Calculated properties

Task: estimate the r2SCAN+U linear response result for Ca3Co3Fe2O12 in No. 230 (transition: Curie).
Answer: mean-field T_C from linear-response exchange parameters 1220 K and Weiss temperature from linear-response exchange parameters -1357 K